DFT results

Within r²SCAN+rVV10, C16H10AgF6N4O2Sb (space group P-1) is found to have a volume of 11.7 Å³ per atom.